- HfCo2P2 in P-3m1, #164: r2SCAN meta-GGA a-axis lattice constant 3.648 angstrom, cell parameter along the c axis 5.918 angstrom, volumetric mass density 8.723 g/cm^3, mean NN distance 2.265 angstrom
- Ga3AlAs4 in P3m1, #156: MACE-MPA-0 (machine-learned potential) average volume per atom 24 Å^3/atom